Relaxed structures from a DFT study of these cases:
- MoCl5 adsorbed on a full inhibitor layer of isopropanol (bound by iPrOH → C3H7O* + ½ H2; 5.0 per nm²) on bare TiN(100)
- the reaction MoCl5 → MoCl4* + Cl* at a full inhibitor layer of isopropanol (bound by iPrOH → C3H7O* + ½ H2; 5.0 per nm²) on bare TiN(100)
- the reaction [C3H7O]* + MoCl5 → Cl* + [C3H7O]MoCl4 at a full inhibitor layer of isopropanol (bound by iPrOH → C3H7O* + ½ H2; 5.0 per nm²) on bare TiN(100)
- MoCl5 adsorbed on a full inhibitor layer of isopropanol (bound by iPrOH → C3H7O* + ½ H2; 5.0 per nm²), less one molecule per cell, on bare TiN(100)
- the reaction [C3H7O]* + MoCl5 → Cl* + [C3H7O]MoCl4* at a full inhibitor layer of isopropanol (bound by iPrOH → C3H7O* + ½ H2; 5.0 per nm²), less one molecule per cell, on bare TiN(100)

They can include metastable forms and reference structures, such as a clean host or a free molecule. Learned potentials proposed many of the starting structures, and made any amorphous part.

A slab (C27Cl5H63MoN80O9Ti80, net moment 2.5 μB), relaxed in r2SCAN+rVV10 with the first 80 atoms held:
265
Lattice="13.3585 0 0 0 13.3585 0 0 0 30" pbc="T T F"
N 0 0 6
N 6.679 0 6
Ti 4.676 0.668 6
Ti 11.355 0.668 6
N 2.672 1.336 6
N 9.351 1.336 6
Ti 0.668 2.004 6
Ti 7.347 2.004 6
N 5.343 2.672 6
N 12.023 2.672 6
Ti 3.34 3.34 6
Ti 10.019 3.34 6
N 1.336 4.008 6
N 8.015 4.008 6
Ti 6.011 4.676 6
Ti 12.691 4.676 6
N 4.008 5.343 6
N 10.687 5.343 6
Ti 2.004 6.011 6
Ti 8.683 6.011 6
N 0 6.679 6
N 6.679 6.679 6
Ti 4.676 7.347 6
Ti 11.355 7.347 6
N 2.672 8.015 6
N 9.351 8.015 6
Ti 0.668 8.683 6
Ti 7.347 8.683 6
N 5.343 9.351 6
N 12.023 9.351 6
Ti 3.34 10.019 6
Ti 10.019 10.019 6
N 1.336 10.687 6
N 8.015 10.687 6
Ti 6.011 11.355 6
Ti 12.691 11.355 6
N 4.008 12.023 6
N 10.687 12.023 6
Ti 2.004 12.691 6
Ti 8.683 12.691 6
Ti 0 0 8.112
Ti 6.679 0 8.112
N 4.676 0.668 8.112
N 11.355 0.668 8.112
Ti 2.672 1.336 8.112
Ti 9.351 1.336 8.112
N 0.668 2.004 8.112
N 7.347 2.004 8.112
Ti 5.343 2.672 8.112
Ti 12.023 2.672 8.112
N 3.34 3.34 8.112
N 10.019 3.34 8.112
Ti 1.336 4.008 8.112
Ti 8.015 4.008 8.112
N 6.011 4.676 8.112
N 12.691 4.676 8.112
Ti 4.008 5.343 8.112
Ti 10.687 5.343 8.112
N 2.004 6.011 8.112
N 8.683 6.011 8.112
Ti 0 6.679 8.112
Ti 6.679 6.679 8.112
N 4.676 7.347 8.112
N 11.355 7.347 8.112
Ti 2.672 8.015 8.112
Ti 9.351 8.015 8.112
N 0.668 8.683 8.112
N 7.347 8.683 8.112
Ti 5.343 9.351 8.112
Ti 12.023 9.351 8.112
N 3.34 10.019 8.112
N 10.019 10.019 8.112
Ti 1.336 10.687 8.112
Ti 8.015 10.687 8.112
N 6.011 11.355 8.112
N 12.691 11.355 8.112
Ti 4.008 12.023 8.112
Ti 10.687 12.023 8.112
N 2.004 12.691 8.112
N 8.683 12.691 8.112
Ti 4.689 0.711 10.217
Ti 11.367 0.669 10.233
N 2.675 1.333 10.228
Ti 0.679 2.004 10.238
Ti 7.36 2.018 10.225
N 12.028 2.673 10.233
Ti 3.328 3.339 10.234
Ti 10.018 3.341 10.234
N 8.02 4.017 10.23
Ti 6.013 4.668 10.235
Ti 12.699 4.676 10.237
N 4.011 5.351 10.241
Ti 2.005 6.017 10.24
Ti 8.686 6.016 10.239
N 0.002 6.679 10.228
Ti 11.357 7.341 10.236
Ti 4.691 7.373 10.235
N 9.346 8.017 10.241
Ti 0.656 8.688 10.238
Ti 7.323 8.68 10.232
Ti 3.35 9.974 10.218
Ti 10.022 10.012 10.235
N 1.343 10.684 10.23
Ti 6.026 11.31 10.21
Ti 12.687 11.354 10.229
N 4.007 12.023 10.235
N 10.686 12.024 10.232
Ti 1.97 12.699 10.225
Ti 8.695 12.717 10.22
N 6.68 13.356 10.231
N 13.356 0 10.266
N 9.358 1.343 10.252
N 5.346 2.681 10.261
N 1.338 4.009 10.265
N 10.689 5.342 10.265
N 6.679 6.677 10.265
N 2.669 8.008 10.269
N 5.343 9.349 10.268
N 12.02 9.351 10.259
N 8.024 10.689 10.266
Ti 6.694 0.014 12.204
Ti 2.678 1.337 12.231
Ti 12.036 2.654 12.222
Ti 8.015 4.019 12.239
Ti 4.012 5.324 12.227
Ti 13.355 6.69 12.232
Ti 9.367 8.009 12.245
Ti 1.327 10.686 12.23
Ti 4.029 12.019 12.204
Ti 10.683 12.041 12.223
N 4.687 0.654 12.32
N 11.364 0.668 12.332
N 0.673 1.986 12.333
N 7.35 2.005 12.303
N 3.334 3.344 12.33
N 10.027 3.33 12.31
N 6.01 4.664 12.323
N 12.697 4.67 12.321
N 2.007 6 12.32
N 8.682 6.019 12.319
N 4.668 7.344 12.306
N 11.351 7.335 12.326
N 0.648 8.691 12.316
N 7.351 8.694 12.31
N 3.32 10.028 12.312
N 10.016 10.029 12.305
N 6.007 11.376 12.287
N 12.684 11.35 12.306
N 2.026 12.686 12.317
N 8.687 12.715 12.296
Ti 7.996 10.7 12.428
Ti 9.346 1.347 12.624
Ti 5.354 2.657 12.593
Ti 1.332 4.008 12.626
Ti 10.697 5.327 12.597
Ti 6.676 6.703 12.585
Ti 2.67 8.01 12.593
Ti 5.327 9.369 12.603
Ti 11.994 9.363 12.603
Ti 0.02 13.328 12.614
O 9.277 1.332 14.413
O 5.311 2.518 14.394
H 8.284 3.504 14.418
O 1.212 3.977 14.433
O 10.614 5.188 14.397
H 0.166 6.366 14.406
O 6.569 6.708 14.371
O 2.546 7.9 14.397
H 9.15 8.525 14.442
O 11.827 9.361 14.396
O 5.176 9.522 14.381
H 0.826 10.301 14.388
H 3.951 12.015 14.428
O 0.081 13.077 14.409
H 3.087 0.779 14.48
H 12.216 2.492 14.614
H 4.163 5.406 14.587
H 10.277 12.247 14.697
H 8.083 5.265 14.842
Cl 7.954 10.855 14.759
H 2.08 11.539 14.818
H 10.339 7.277 15.016
H 0.035 8.054 15.017
H 2.85 2.441 15.117
C 8.493 4.305 15.145
C 1.162 11.045 15.126
H 5.618 11.994 15.094
C 0.441 7.066 15.21
C 9.86 8.23 15.231
H 5.36 0.718 15.324
C 3.337 1.48 15.29
H 0.259 1.707 15.349
H 5.497 4.515 15.332
H 2.333 6.093 15.298
C 4.589 11.68 15.262
H 11.328 0.15 15.389
C 4.841 1.678 15.427
H 10.422 3.415 15.36
C 9.987 4.416 15.409
H 12.935 4.665 15.427
C 4.869 5.396 15.431
C 1.942 7.11 15.402
H 5.043 7.53 15.397
H 12.473 11.574 15.383
C 0.086 12.075 15.411
C 12.927 2.539 15.452
C 0.305 3.855 15.517
C 5.697 6.659 15.484
C 10.889 9.318 15.469
H 3.507 9.827 15.47
C 4.545 10.178 15.46
H 10.377 10.282 15.482
C 10.409 12.945 15.534
C 9.246 0.544 15.595
H 8.3 13.349 15.601
H 7.959 3.981 16.039
H 1.381 10.451 16.014
H 13.308 6.658 16.094
H 9.225 8.123 16.112
H 4.194 12.194 16.141
H 2.918 1.036 16.195
H 4.254 5.304 16.329
H 12.331 2.4 16.357
H 10.478 12.346 16.444
C 9.327 1.405 16.841
C 5.18 2.25 16.795
H 6.237 2.511 16.85
C 1.047 3.973 16.841
C 10.268 5.021 16.776
C 6.503 6.737 16.769
C 2.297 7.646 16.78
H 7.136 7.623 16.766
C 11.591 9.123 16.804
C 5.211 9.845 16.785
H 6.262 10.125 16.761
C 0.287 12.695 16.786
H 10.27 1.953 16.876
H 8.502 2.112 16.89
H 1.7 4.843 16.853
H 11.339 5.192 16.908
H 7.128 5.853 16.895
H 9.75 5.972 16.903
H 3.376 7.714 16.907
H 11.94 8.098 16.929
H 1.867 8.637 16.937
H 12.443 9.798 16.902
H 1.272 13.162 16.858
H 12.887 0.087 17
H 1.656 3.085 17.023
H 4.585 3.139 17.008
H 5.14 8.789 17.019
H 4.98 1.505 17.565
H 9.931 4.341 17.561
H 5.839 6.802 17.634
H 1.9 6.987 17.556
H 10.891 9.344 17.611
H 4.723 10.4 17.589
H 0.217 11.922 17.554
H 9.276 0.766 17.721
H 0.333 4.067 17.663
Cl 6.798 12.709 18.212
Cl 8.317 9.159 18.841
Cl 10.42 11.87 19.211
Mo 8.197 11.365 19.44
Cl 7.305 11.791 21.479

A slab (C27H63N80O9Ti80), relaxed in r2SCAN+rVV10 with the first 80 atoms held:
259
Lattice="13.3585 0 0 0 13.3585 0 0 0 25" pbc="T T F"
N 0 0 6
N 6.679 0 6
Ti 4.676 0.668 6
Ti 11.355 0.668 6
N 2.672 1.336 6
N 9.351 1.336 6
Ti 0.668 2.004 6
Ti 7.347 2.004 6
N 5.343 2.672 6
N 12.023 2.672 6
Ti 3.34 3.34 6
Ti 10.019 3.34 6
N 1.336 4.008 6
N 8.015 4.008 6
Ti 6.011 4.676 6
Ti 12.691 4.676 6
N 4.008 5.343 6
N 10.687 5.343 6
Ti 2.004 6.011 6
Ti 8.683 6.011 6
N 0 6.679 6
N 6.679 6.679 6
Ti 4.676 7.347 6
Ti 11.355 7.347 6
N 2.672 8.015 6
N 9.351 8.015 6
Ti 0.668 8.683 6
Ti 7.347 8.683 6
N 5.343 9.351 6
N 12.023 9.351 6
Ti 3.34 10.019 6
Ti 10.019 10.019 6
N 1.336 10.687 6
N 8.015 10.687 6
Ti 6.011 11.355 6
Ti 12.691 11.355 6
N 4.008 12.023 6
N 10.687 12.023 6
Ti 2.004 12.691 6
Ti 8.683 12.691 6
Ti 0 0 8.112
Ti 6.679 0 8.112
N 4.676 0.668 8.112
N 11.355 0.668 8.112
Ti 2.672 1.336 8.112
Ti 9.351 1.336 8.112
N 0.668 2.004 8.112
N 7.347 2.004 8.112
Ti 5.343 2.672 8.112
Ti 12.023 2.672 8.112
N 3.34 3.34 8.112
N 10.019 3.34 8.112
Ti 1.336 4.008 8.112
Ti 8.015 4.008 8.112
N 6.011 4.676 8.112
N 12.691 4.676 8.112
Ti 4.008 5.343 8.112
Ti 10.687 5.343 8.112
N 2.004 6.011 8.112
N 8.683 6.011 8.112
Ti 0 6.679 8.112
Ti 6.679 6.679 8.112
N 4.676 7.347 8.112
N 11.355 7.347 8.112
Ti 2.672 8.015 8.112
Ti 9.351 8.015 8.112
N 0.668 8.683 8.112
N 7.347 8.683 8.112
Ti 5.343 9.351 8.112
Ti 12.023 9.351 8.112
N 3.34 10.019 8.112
N 10.019 10.019 8.112
Ti 1.336 10.687 8.112
Ti 8.015 10.687 8.112
N 6.011 11.355 8.112
N 12.691 11.355 8.112
Ti 4.008 12.023 8.112
Ti 10.687 12.023 8.112
N 2.004 12.691 8.112
N 8.683 12.691 8.112
N 6.679 0 10.226
Ti 4.687 0.715 10.215
Ti 11.377 0.67 10.225
N 2.675 1.336 10.228
Ti 0.68 2.007 10.239
Ti 7.352 2.022 10.228
N 12.029 2.674 10.232
Ti 3.328 3.345 10.238
Ti 10.017 3.335 10.237
N 8.017 4.014 10.232
Ti 6.01 4.673 10.244
Ti 12.697 4.674 10.237
N 4.011 5.352 10.242
Ti 2.012 6.021 10.245
Ti 8.69 6.009 10.239
N 0.003 6.679 10.233
Ti 11.353 7.333 10.233
Ti 4.685 7.371 10.243
N 9.345 8.013 10.228
Ti 0.652 8.691 10.239
Ti 7.314 8.654 10.212
Ti 3.347 9.972 10.22
Ti 10.052 9.996 10.213
N 1.345 10.684 10.229
N 8.025 10.687 10.234
Ti 5.999 11.322 10.204
Ti 12.695 11.358 10.226
N 4 12.025 10.233
N 10.687 12.024 10.226
Ti 1.975 12.698 10.227
Ti 8.698 12.739 10.206
N 0.002 0.001 10.267
N 9.359 1.344 10.264
N 5.344 2.684 10.267
N 1.338 4.012 10.271
N 10.688 5.338 10.27
N 6.677 6.671 10.272
N 2.667 8.01 10.276
N 5.343 9.35 10.271
N 12.025 9.348 10.267
Ti 6.69 0.016 12.195
Ti 2.673 1.339 12.234
Ti 12.038 2.656 12.223
Ti 8.011 4.01 12.244
Ti 4.015 5.329 12.238
Ti 13.353 6.692 12.226
Ti 9.362 8.004 12.228
Ti 1.325 10.69 12.229
Ti 8.006 10.697 12.193
Ti 4.032 12.016 12.199
Ti 10.69 12.031 12.201
N 4.688 0.651 12.324
N 11.368 0.66 12.322
N 0.672 1.99 12.337
N 7.344 2.002 12.314
N 3.332 3.348 12.331
N 10.028 3.324 12.324
N 6.01 4.664 12.335
N 12.694 4.675 12.329
N 2.003 6.013 12.332
N 8.681 6.017 12.322
N 11.35 7.333 12.331
N 4.674 7.357 12.322
N 0.643 8.692 12.329
N 7.364 8.698 12.302
N 3.331 10.032 12.326
N 9.999 10.035 12.312
N 6.026 11.383 12.304
N 12.682 11.352 12.313
N 2.027 12.686 12.321
N 8.684 12.682 12.343
Ti 9.361 1.323 12.567
Ti 5.34 2.651 12.588
Ti 1.332 4.02 12.609
Ti 10.688 5.321 12.597
Ti 6.685 6.702 12.575
Ti 2.67 8.027 12.603
Ti 5.353 9.377 12.565
Ti 11.98 9.363 12.57
Ti 0.016 13.336 12.595
H 3.117 0.649 14.406
O 9.309 1.233 14.395
O 5.241 2.537 14.416
H 8.305 3.439 14.399
O 1.236 4.012 14.433
O 10.578 5.188 14.414
O 6.628 6.707 14.397
O 2.538 7.968 14.421
H 8.902 8.583 14.355
O 11.732 9.402 14.395
O 5.411 9.549 14.369
H 0.867 10.325 14.395
O 0.07 13.12 14.414
H 3.999 5.827 14.463
H 12.162 2.643 14.595
H 13.338 6.818 14.581
H 2.089 11.606 14.769
H 4 11.699 14.847
H 2.659 2.338 14.872
H 8.011 5.18 14.86
H 10.188 7.411 14.866
H 5.702 12.224 14.879
H 8.442 12.822 14.919
H 5.209 4.621 15.034
C 8.471 4.234 15.142
C 9.669 8.341 15.107
C 1.193 11.092 15.113
C 3.207 1.439 15.165
H 10.152 10.439 15.162
H 0.168 1.795 15.33
C 4.706 5.559 15.261
H 2.194 6.185 15.33
C 10.669 9.475 15.315
H 12.494 11.574 15.347
H 10.911 12.796 15.34
C 8.952 0.32 15.399
C 4.666 1.773 15.448
C 12.872 2.657 15.433
H 10.412 3.407 15.395
C 9.957 4.403 15.414
H 12.978 4.792 15.395
C 0.425 7.352 15.433
H 0.097 8.386 15.381
C 4.936 11.658 15.413
C 0.092 12.105 15.39
H 5.233 0.838 15.515
C 0.308 3.945 15.496
C 5.708 6.678 15.464
C 1.935 7.239 15.466
H 5.185 7.638 15.452
C 5.381 10.217 15.589
H 7.487 10.683 15.609
H 7.185 1.457 15.829
H 7.957 3.856 16.028
H 9.087 8.165 16.013
H 1.453 10.521 16.006
H 2.725 1.03 16.055
C 10.209 13.181 16.082
H 4.093 5.42 16.153
H 4.655 9.702 16.238
C 6.757 10.165 16.242
H 12.264 2.542 16.335
H 13.351 6.884 16.321
C 7.994 0.977 16.376
H 7.079 9.134 16.359
H 4.757 12.136 16.38
H 10.692 0.658 16.597
C 11.205 9.432 16.741
C 4.789 2.493 16.787
H 4.092 3.328 16.842
C 1.038 4.031 16.831
C 10.207 5.036 16.775
C 6.425 6.503 16.8
C 2.472 7.727 16.805
H 3.56 7.698 16.821
H 9.99 12.398 16.812
C 0.261 12.713 16.777
H 5.801 2.875 16.931
H 1.722 4.879 16.854
H 11.275 5.217 16.921
H 6.754 5.473 16.941
H 9.682 5.989 16.861
H 7.301 7.147 16.862
H 12.01 10.154 16.881
H 1.253 13.156 16.884
H 12.875 0.127 16.955
H 8.517 1.742 16.958
H 1.614 3.12 17.009
H 11.589 8.436 16.97
H 2.155 8.756 16.991
H 7.574 0.242 17.068
H 6.747 10.649 17.222
H 10.406 9.663 17.449
H 0.152 11.941 17.542
H 4.562 1.801 17.603
H 0.319 4.144 17.647
H 9.855 4.375 17.571
H 5.75 6.759 17.622
H 2.095 7.104 17.621

A slab (C24Cl5H56MoN80O8Ti80, net moment 2.7 μB), relaxed in r2SCAN+rVV10 with the first 80 atoms held:
254
Lattice="13.3585 0 0 0 13.3585 0 0 0 27.5" pbc="T T F"
N 0 0 6
N 6.679 0 6
Ti 4.676 0.668 6
Ti 11.355 0.668 6
N 2.672 1.336 6
N 9.351 1.336 6
Ti 0.668 2.004 6
Ti 7.347 2.004 6
N 5.343 2.672 6
N 12.023 2.672 6
Ti 3.34 3.34 6
Ti 10.019 3.34 6
N 1.336 4.008 6
N 8.015 4.008 6
Ti 6.011 4.676 6
Ti 12.691 4.676 6
N 4.008 5.343 6
N 10.687 5.343 6
Ti 2.004 6.011 6
Ti 8.683 6.011 6
N 0 6.679 6
N 6.679 6.679 6
Ti 4.676 7.347 6
Ti 11.355 7.347 6
N 2.672 8.015 6
N 9.351 8.015 6
Ti 0.668 8.683 6
Ti 7.347 8.683 6
N 5.343 9.351 6
N 12.023 9.351 6
Ti 3.34 10.019 6
Ti 10.019 10.019 6
N 1.336 10.687 6
N 8.015 10.687 6
Ti 6.011 11.355 6
Ti 12.691 11.355 6
N 4.008 12.023 6
N 10.687 12.023 6
Ti 2.004 12.691 6
Ti 8.683 12.691 6
Ti 0 0 8.112
Ti 6.679 0 8.112
N 4.676 0.668 8.112
N 11.355 0.668 8.112
Ti 2.672 1.336 8.112
Ti 9.351 1.336 8.112
N 0.668 2.004 8.112
N 7.347 2.004 8.112
Ti 5.343 2.672 8.112
Ti 12.023 2.672 8.112
N 3.34 3.34 8.112
N 10.019 3.34 8.112
Ti 1.336 4.008 8.112
Ti 8.015 4.008 8.112
N 6.011 4.676 8.112
N 12.691 4.676 8.112
Ti 4.008 5.343 8.112
Ti 10.687 5.343 8.112
N 2.004 6.011 8.112
N 8.683 6.011 8.112
Ti 0 6.679 8.112
Ti 6.679 6.679 8.112
N 4.676 7.347 8.112
N 11.355 7.347 8.112
Ti 2.672 8.015 8.112
Ti 9.351 8.015 8.112
N 0.668 8.683 8.112
N 7.347 8.683 8.112
Ti 5.343 9.351 8.112
Ti 12.023 9.351 8.112
N 3.34 10.019 8.112
N 10.019 10.019 8.112
Ti 1.336 10.687 8.112
Ti 8.015 10.687 8.112
N 6.011 11.355 8.112
N 12.691 11.355 8.112
Ti 4.008 12.023 8.112
Ti 10.687 12.023 8.112
N 2.004 12.691 8.112
N 8.683 12.691 8.112
Ti 4.681 0.703 10.225
Ti 11.321 0.674 10.201
N 2.671 1.331 10.227
Ti 0.692 2.041 10.206
Ti 7.351 2.012 10.237
N 12.026 2.674 10.221
Ti 3.346 3.341 10.238
Ti 10.017 3.347 10.228
N 8.015 4.012 10.238
Ti 6.007 4.672 10.244
Ti 12.689 4.687 10.225
N 4.011 5.353 10.242
Ti 2.007 6.008 10.249
Ti 8.688 6.012 10.23
N 0.007 6.686 10.23
Ti 11.364 7.342 10.228
N 9.345 8.017 10.235
Ti 7.309 8.661 10.219
Ti 3.34 9.989 10.249
Ti 10.042 10.008 10.215
N 8.012 10.687 10.24
Ti 5.97 11.33 10.227
Ti 12.694 11.317 10.212
N 10.687 12.02 10.221
Ti 2.026 12.66 10.238
Ti 8.684 12.724 10.214
N 0.001 13.357 10.239
N 6.673 13.355 10.239
N 9.345 1.346 10.262
N 5.348 2.677 10.257
N 1.34 4.015 10.26
N 10.688 5.346 10.258
N 6.678 6.672 10.268
Ti 4.683 7.373 10.254
N 2.668 8.01 10.277
Ti 0.673 8.7 10.252
N 12.025 9.344 10.264
N 5.337 9.35 10.275
N 1.345 10.684 10.269
N 4.005 12.022 10.265
Ti 6.689 0.017 12.224
Ti 2.662 1.341 12.234
Ti 12.024 2.671 12.197
Ti 8.022 4.003 12.232
Ti 4.019 5.319 12.245
Ti 13.352 6.682 12.244
Ti 9.362 8.012 12.221
Ti 8 10.701 12.22
Ti 10.683 12.028 12.205
Ti 0.008 13.353 12.205
N 4.68 0.677 12.297
N 11.369 0.662 12.275
N 0.653 1.987 12.297
N 3.348 3.338 12.328
N 10.03 3.34 12.323
N 6.017 4.655 12.321
N 12.697 4.667 12.307
N 1.998 5.988 12.31
N 8.687 6.013 12.325
N 4.678 7.349 12.322
N 11.347 7.342 12.318
N 0.646 8.69 12.321
N 7.371 8.685 12.31
N 3.337 10.012 12.348
N 9.996 10.032 12.31
N 6.028 11.376 12.301
N 12.672 11.375 12.306
N 1.99 12.712 12.337
N 8.68 12.686 12.335
N 7.361 2.002 12.354
Ti 1.318 10.708 12.387
Ti 3.998 12.03 12.358
Ti 9.383 1.324 12.578
Ti 1.319 3.989 12.598
Ti 10.697 5.35 12.598
Ti 6.702 6.676 12.605
Ti 2.656 8.012 12.629
Ti 5.358 9.366 12.608
Ti 11.993 9.373 12.587
Ti 5.34 2.644 12.657
H 13.296 6.161 14.342
O 9.649 1.159 14.392
H 3.026 1.553 14.444
O 5.333 2.569 14.449
O 1.34 3.811 14.389
O 10.746 5.273 14.399
H 3.948 5.992 14.352
O 6.63 6.61 14.407
O 2.45 7.763 14.392
O 11.779 9.421 14.362
O 5.584 9.476 14.382
H 8.223 10.489 14.42
H 12.243 1.408 14.506
H 10.622 12.711 14.54
H 8.664 3.546 14.645
H 9.235 8.394 14.618
H 13.281 7.94 14.777
Cl 4.142 12.217 14.827
H 1.287 1.188 14.857
H 5.017 4.616 14.852
Cl 1.112 10.885 14.888
H 7.368 0.949 14.954
H 6.967 11.665 14.982
C 10.478 0.292 15.13
H 11.005 3.394 15.142
C 4.596 5.575 15.134
H 2.096 5.894 15.111
C 0.26 6.944 15.052
C 2.207 1.684 15.168
C 7.486 10.733 15.205
C 1.755 6.913 15.299
H 10.319 10.479 15.288
C 11.845 0.9 15.389
C 10.509 4.331 15.427
H 10.498 7.43 15.412
C 6.507 9.599 15.445
C 10.891 9.553 15.449
C 1.982 3.156 15.469
C 9.02 4.089 15.528
C 5.671 6.588 15.451
H 5.198 7.571 15.478
C 9.941 8.365 15.463
H 7.074 8.662 15.47
H 6.804 3.278 15.635
H 2.966 3.62 15.585
H 8.495 5.042 15.61
H 12.554 0.13 15.702
C 6.045 2.494 15.684
C 6.709 1.139 15.804
H 5.95 0.363 15.892
H 3.942 5.442 15.994
H 13.076 6.664 15.956
H 2.577 1.191 16.071
H 8.094 10.878 16.1
H 11.786 1.628 16.2
H 8.868 12.795 16.296
H 8.786 3.46 16.388
H 9.322 8.368 16.364
C 9.839 13.256 16.449
H 7.324 1.113 16.704
H 0.203 2.877 16.653
C 1.182 3.35 16.742
C 11.082 4.814 16.747
H 12.153 4.983 16.665
C 2.072 7.323 16.718
H 12.358 10.518 16.715
Mo 2.509 11.954 16.694
H 6.69 5.275 16.846
C 6.338 6.305 16.787
C 11.661 9.681 16.753
C 5.794 9.801 16.773
H 4.359 2.018 16.948
C 5.155 2.755 16.886
H 4.737 3.757 16.892
H 1.044 4.412 16.944
H 7.189 6.971 16.941
H 3.144 7.456 16.863
H 4.931 9.143 16.866
H 5.444 10.827 16.887
H 1.592 8.27 16.954
H 12.23 8.772 16.957
H 10.494 12.564 16.983
H 9.706 0.786 17.07
H 10.596 5.74 17.064
H 1.716 6.565 17.421
H 10.918 4.061 17.521
H 1.7 2.893 17.587
H 5.627 6.471 17.598
H 6.48 9.589 17.597
H 10.966 9.843 17.58
Cl 0.63 12.92 17.683
H 5.755 2.64 17.792
Cl 4.028 13.115 18.056
Cl 2.495 10.204 18.176
